Calculated properties

gaseous Si(OH)(OtBu), name: (tert-butoxo)(hydroxo)silicon / ωB97M-V//ωB97X-D3(BJ) / proportion of Si 3s character in the vertically ionised molecular orbital 42 % / proportion of Si 3p character in the vertically ionised molecular orbital 28 % / proportion of O 2p character in the vertically ionised molecular orbital 20 % / hole-orbital RMS radius (vertical ionisation) 1.7 Å
gaseous Si(OH)(OEt), name: ethoxo(hydroxo)silicon / ωB97M-V//ωB97X-D3(BJ) / proportion of Si 3s character in the vertically ionised molecular orbital 43 % / proportion of Si 3p character in the vertically ionised molecular orbital 28 % / proportion of O 2p character in the vertically ionised molecular orbital 20 % / hole-orbital RMS radius (vertical ionisation) 1.6 Å
gaseous Si(NMe2)(OH), name: (dimethylamido)(hydroxo)silicon / ωB97M-V//ωB97X-D3(BJ) / proportion of Si 3s character in the vertically ionised molecular orbital 39 % / proportion of Si 3p character in the vertically ionised molecular orbital 33 % / proportion of O 2p character in the vertically ionised molecular orbital 13 % / proportion of N 2p character in the vertically ionised molecular orbital 5 % / hole-orbital RMS radius (vertical ionisation) 1.6 Å